Calculated properties

| formula | case | method | remark | free energy ΔG at 25 °C of transition state 5 (transfer of hydrogen) relative to the free reactants [kJ mol⁻¹] |
|---|---|---|---|---|
| H₃PO₄-assisted Si(NHSiH₃)F₂-NHSiH₃ + H2O reaction (aqueous Si–N cleavage, silicon nitride cluster model) | associative attack at 1 molar etchant, with 3 more water molecules included explicitly | r2SCAN-D4/SMD//B3LYP-D4 | this method missed its lab check; in ωB97M-V/SMD it lies below a neighboring minimum, so is no barrier from that side | -35.3 |